First-principles data

Li$_{4}$Sc$_{3}$Zr$_{7}$Ir$_{8}$Cu$_{3}$Sn$_{6}$Sb$_{4}$ (P2, monoclinic) | DFT (r2SCAN) | net magnetic moment μ: 0.00 μ_B/atom
Zr5Ta4C5N4 (R-3m) | DFT (r2SCAN) | enthalpy of formation: -1.22 eV atom⁻¹
Ba$_{3}$O$_{2}$(O$_{2}$) (P4/nmm, tetragonal) | DFT (r2SCAN) (remark: without LO-TO splitting) | highest phonon wavenumber at q = 0 (without LO–TO splitting): 917 cm⁻¹
Ba$_{2}$Th$_{3}$O$_{8}$ (201) (P-1, triclinic) | DFT (r2SCAN) (remark: on (201), next to O and Th) | r2SCAN E$_{act}$ for surface dissociation of H$_{2}$ (gas-phase initial state): 0.12 eV | energy barrier for H$_{2}$ dissociation from the molecularly adsorbed state (r²SCAN): 0.24 eV | r2SCAN saddle-point energy for H$_{2}$ dissociation: 0.12 eV | DFT-r2SCAN energy of side-by-side H$_{2}$ dissociation products: -0.83 eV